Computed values

[r2SCAN+D3(BJ)] MoNb2ZrS8 (Pmm2) (remark: doubtful: two programs disagree under rVV10): total magnetic moment per atom = 0.07 μB/atom